Simulation summary

the study of a defect (r²SCAN+rVV10, against HSE06's band edges) predicts that Li substituting for Cd in Cd3Cs2TeS3 (space group Pna2_1) has a defect formation energy for a midgap Fermi level, minimized over the allowed atomic chemical potentials of 0.43 eV. r²SCAN+rVV10 gives GaIn2LiSb2Te2 (space group P-4m2) a formation energy from the elements of -0.46 eV per atom. RPBE predicts that In3ZnS4 (space group P3m1) (remark: on (0001)) has a RPBE potential of zero charge U_PZC of 0.52 V and an areal double-layer capacitance Cdl from DFT-RPBE of 8.1 μF/cm². r²SCAN, against HSE06's band edges gives a vacancy on the Se sublattice in AgY4Na3Se6S2 (space group R-3m) a donor depth below Ec of 1.46 eV and a depth of the deepest CTL from the closest band edge of 1.22 eV. r²SCAN+rVV10 predicts that Ba2YCu2Si2 (space group R-3m) has a bulk modulus K of 34 GPa. a learned potential, on slabs that it relaxed and DFT didn't predicts that Cr6KTe8 (space group P-3) has an average surface energy of the equilibrium crystal shape from slabs relaxed with a machine-learned potential rather than DFT of 0.50 J/m², an area fraction of the dominant facet family in the Wulff shape (MLIP-relaxed slabs, no DFT relaxation) of 49 %, a Wulff shape flatness (MLIP-relaxed slabs, no DFT relaxation) of 1, a Wulff shape elongation (MLIP-relaxed slabs, no DFT relaxation) of 1.28 and an equilibrium morphology sphericity (slabs optimised by ML potential, not by DFT) of 0.94. r²SCAN gives Hg7Pd3 (space group P2_1/m) a total magnetic moment per atom of 0.00 Bohr magnetons per atom. HSE predicts that HfCs2O3 (space group Cmcm) has a formation energy from the elements of -2.50 eV per atom. r²SCAN+rVV10 predicts that V2ZnBi2O9 (space group Cmc2_1) has a formation energy from the elements of -1.96 eV per atom. r²SCAN+rVV10 predicts that Al5BeIr8Cs2Ge2 (space group I4/mmm) has a total magnetic moment per atom of 0.00 Bohr magnetons per atom. r²SCAN+U predicts that Mg2FeTa2O8 (space group C2/c) (remark: the magnetic order is undecided) has a total magnetic moment per atom of 0.31 Bohr magnetons per atom. r²SCAN predicts that Zn4PS2Br (space group I-4) has a ρ of 4.27 g/cm³, an energy relative to competing phases of 15 meV/atom and a cohesive energy of 2.82 eV per atom.